First-principles data

We ran r2SCAN on AgPt3O (C2/m, no. 12) and found that its formation energy is -0.18 eV/atom.
When BiTlKF6 (P31c, no. 159) is calculated with r2SCAN, the formation energy is -2.52 eV/atom.